DFT results

Q: What does HSE12s give for AuHf2W in No. 123?
A: The θD^el is 228.8 K.

Q: What does DFT-PBEsol give for Al3InO8Zn2 in No. 166?
A: The θD^el is 634.5 K.

Q: What does DFT-PBEsol give for Mg2CdHgTe4 in I-4?
A: The θD^el is 158.9 K.

Task: estimate the DFT-PBEsol result for MgHg3SeTe3 in Cm.
Answer: θD^el 140.6 K